| formula | symmetry | case | experimental value | functional | remark | result |
|---|---|---|---|---|---|---|
| tungsten molybdenum nitride (W3Mo5N8) | Pm, No. 6 | neutral interstitial O atom (O_i), 32-atom host supercell | - | r²SCAN | - | density of electronic states g(E) within roughly 0.4 eV on either side of the Fermi level 0.366 states/eV per atom |
| NbSiC2 | P3m1, No. 156 | As-on-C substitution (AsC) (site 2 of 6), 1 out of 18 | - | r²SCAN | - | density of electronic states g(E) within roughly 0.4 eV on either side of the Fermi level 0.348 states/eV per atom |
| BaGaBO3H2 | P63/m | - | - | GGA-PBEsol | - | lattice parameter a 5.043 Å; cell length c 8.636 Å |
| (010) Pb3SSe2 surface | Immm, No. 71 | 12.1 Å thin film | - | GGA-PBEsol | - | calculated Eg (direct) 0.913 eV |
| (001) HfZr2CN2 surface | Immm, No. 71 | 4.9 Å thin film | - | r²SCAN+rVV10 | - | electron work function 2.60 eV |
| zirconium ditelluride | P-3m1, No. 164 | with +1.5% equibiaxial strain applied parallel to (0001) | - | PBE+D3(BJ) | - | density of electronic states g(E) within roughly 0.4 eV on either side of the Fermi level 0.329 states/eV per atom |
| NaI | Fm-3m | - | a = 6.462 Å (NaCl structure) | GGA-PBEsol | - | lattice parameter a 6.392 Å |
| (11-20) 3R-copper indium oxide surface | - | 10.1 Å thin film | - | GGA-PBE | - | electron affinity χ 4.42 eV |
| (110) zinc-blende gallium phosphide surface | - | 3.8 Å thin film | electron affinity = 3.45 eV (single crystal, (110) face, cleaved surface, approximate preliminary value, photoemission) | GGA-PBEsol | - | electron affinity χ 3.81 eV |
| antimony telluride | R-3m, No. 166 | free-standing 2D crystal, 2L | - | PBE+D3(BJ) | - | electron affinity χ 4.25 eV |
| scandium indium nitride (Sc4InN5) | Immm, No. 71 | - | - | GGA-PBEsol | doubtful | ε(0) 46.4 |
| In6P4SbAs | C2, No. 5 | - | - | HSE06+D3(BJ) | doubtful: it includes the strain energy of another functional's geometry | energy relative to the composition-weighted average of In3P2As and In3P2Sb in their C2221 forms 5.028 meV per atom |
| Mo-Co compound MoCo | P4/mmm, No. 123 | (101) surface, 12.8 Å thin film | - | GGA-PBEsol | - | specific surface energy 2.92 J/m^2 |
| YSc2N3 | I4/mmm | - | - | GGA-PBEsol | - | average volume per atom 12.3 Å³ per atom |
| palladium nickel germanide (PdNiGe2) | Pmn21, No. 31 | (100) surface, 5.4 Å thin film | - | PW91 | doubtful: it includes the strain energy of another functional's geometry | specific surface energy 1.20 J/m^2 |
| La2SbBi | R-3m, No. 166 | neutral vacancy on the Sb sublattice (VSb), 28-atom host supercell | - | GGA-PBEsol | - | density of electronic states g(E) within roughly 0.4 eV on either side of the Fermi level 0.340 states/eV per atom |